Computed values

MgAl2HfO6 (space group R3) / DD-r²SCANH+SOC / computed smallest direct gap 8.413 eV
ordered Mg0.6Zn0.4O (space group R-3m), +1.6% biaxial strain in (0001), no Poisson relaxation / HSE06 / computed band gap Eg 4.49 eV